{"compound": "Pd₇Se₂(001) surface", "space_group": "#14", "system": "outermost layer a half-occupied layer of Pd, subsurface Pd", "method": "DFT (r2SCAN)", "electron work function [eV]": 4.95}